DFT results

FePbGe (#46), in the FeSnPb lattice by DFT-r2SCAN => density of states within about 0.2 eV of the Fermi level 0.687 states/eV per atom, spin polarisation near the Fermi level -40.42 %, largest spin moment on one atom 2.851 μB